First-principles data

formula  system  theory  net spin on all the In atoms [electrons]  net spin on all the N atoms [electrons]  net spin on all the O atoms [electrons]  net spin on all the Si atoms [electrons]
bixbyite diindium trioxide  defect pair of a Si substitutional on In and a N substitutional on O (Si$_\text{In}$–N$_\text{O}$), charge +3, spin 1/2, on the In site with 6 O at a mean 2.19 Å, about C1 symmetry  DD-PBE0 on HSE06 geometries  0.02  0.72  0.27  0.00